First-principles data

| crystal | symmetry | case | theory | remark | hole mass (harmonic mean over directions) [m_e] |
|---|---|---|---|---|---|
| Pb3Ge5Se2Te6 | Cm, no. 8 | +0.5% axial strain in the [100] direction | DFT (PBEsol) | doubtful: the gap is so narrow that the bands may be inverted | 0.114 |